ωB97M-V/SMD//B3LYP-D4 predicts that TS2, oxidation of In-As by H$_2$O$_2$ in water, cluster In(OH)$_2$(H$_2$O)-AsH$_2$ (model of InAs) (1 further explicit water, etchant at 1 mol/L, multistep oxidation; at this point: In-O forms) has a In-As Wiberg bond order (bond to the leaving group) of 0.57, an intrinsic atomic orbital charge on the central In of 1.45 e, an intrinsic atomic orbital charge on the leaving As of 0.79 e and a In-O Wiberg bond order (forming bond) of 0.06.